orthorhombic BaSrAl4O8 (space group Imm2) by DFT (r2SCAN) → maximum thickness-shear electromechanical coupling coefficient k² 7.1 %, largest thin-film piezoelectric coefficient e31,f 0.75 C/m², max. energy harvesting FoM 6.0 GPa